First-principles data

hexagonal PdNi3 (space group P63/mmc) was studied in r2SCAN (remark: metallic, and in good metals electrons carry most of the heat), where its K/G equals 2.83, its v_l equals 5.42 km s⁻¹, its v_t equals 2.66 km s⁻¹, its average acoustic velocity equals 2.99 km s⁻¹, its Debye temperature (Θ_D) equals 391 K and its minimum lattice thermal conductivity equals 1.2 W/m-K. cubic MnTl2F6 (space group Fm-3m) was studied in r²SCAN+U, where its K/G equals 3.68, its v_l equals 2.30 km s⁻¹, its v_t equals 1.03 km s⁻¹, its average acoustic velocity equals 1.16 km s⁻¹, its Debye temperature (Θ_D) equals 134 K and its minimum lattice thermal conductivity equals 0.37 W/m-K. Y4Fe2Ga5 (space group P2/m) was studied in r2SCAN (remark: metallic, and in good metals electrons carry most of the heat), where its K/G equals 2.23, its v_l equals 4.45 km s⁻¹, its v_t equals 2.36 km s⁻¹, its average acoustic velocity equals 2.63 km s⁻¹, its Debye temperature (Θ_D) equals 283 K and its minimum lattice thermal conductivity equals 0.67 W/m-K. BiMgCrO5 (space group P21/c) was studied in r²SCAN+U, where its K/G equals 2.28, its v_l equals 4.52 km s⁻¹, its v_t equals 2.38 km s⁻¹, its average acoustic velocity equals 2.66 km s⁻¹, its Debye temperature (Θ_D) equals 330 K and its minimum lattice thermal conductivity equals 0.90 W/m-K.